Computed values

PBE+D3 predicts that copper-site mercury (HgCu) in trigonal ordered CuAl0.5Ga0.5O2 (P-3m1) (1/8 substitution) (remark: doubtful) has a total spin magnetic moment of the cell of 0.000 μ_B and a largest on-site spin moment of 0.000 μ_B.
PBEsol gives the neutral phosphorus self-interstitial (P_i) in rhombohedral Ga7P4As3 (R3) (42-atom supercell) a maximum displacement of a host atom from its unrelaxed position of 1.012 Å.